Crystal & Space group & Theory & Calculated band gap [eV] \\
\hline
lanthanum yttrium oxide & P6/mmm & HSE12 & 3.60 \\